BaCrF5 (P212121) / r2SCAN / bulk modulus 49 GPa
O1-cobalt dioxide (P3̄m1, trigonal) / r2SCAN+U+rVV10 / formation energy -0.81 eV/atom